[HSE06 hybrid DFT] Li2Cu4S3 (space group C2/m): computed least direct gap = 0.95 eV, computed band gap with spin-orbit coupling = 0.95 eV
[HSE06 hybrid DFT] YbTiSbO6 (space group P312): computed least direct gap = 4.60 eV
[HSE06 hybrid DFT] LiCd2IO6 (space group R-3): computed least direct gap = 3.36 eV, computed band gap with spin-orbit coupling = 3.36 eV, computed least direct gap with spin-orbit coupling = 3.36 eV
[HSE06 hybrid DFT] KCoFe(PO4)2 (space group P21/c): computed least direct gap = 3.53 eV
[HSE06 hybrid DFT] KDyMo2O8 (space group Pbcn) (remark: 4f levels left out): computed least direct gap = 5.01 eV
[GW (G0W0@r²SCAN)] ZrF4 (space group P21/c): computed least direct gap = 9.65 eV, quasiparticle weight at valence top = 0.78, quasiparticle weight at conduction bottom = 0.83, computed band gap with spin-orbit coupling = 9.61 eV, computed least direct gap with spin-orbit coupling = 9.65 eV
[HSE06 hybrid DFT] AmBrCl (space group Pnma): computed least direct gap = 2.31 eV, computed band gap with spin-orbit coupling = 1.73 eV
[r²SCAN+rVV10] Hg3SiO2F6 (space group P-3m1): computed least direct gap = 2.70 eV, computed band gap with spin-orbit coupling = 2.47 eV
[HSE06 hybrid DFT] Rb2Pb2Si2O7 (space group P-3m1): computed least direct gap = 4.48 eV, computed band gap with spin-orbit coupling = 4.28 eV, computed least direct gap with spin-orbit coupling = 4.39 eV
[HSE06 hybrid DFT] MnGe2Te2F2 (space group P-4m2): computed least direct gap = 1.81 eV, computed band gap with spin-orbit coupling = 0.66 eV
[HSE06 hybrid DFT] (NH4)2MnCl6 (space group I4/m): computed least direct gap = 1.92 eV
[HSE06 hybrid DFT] YZrF7 (space group P21): computed least direct gap = 8.43 eV, computed band gap with spin-orbit coupling = 8.42 eV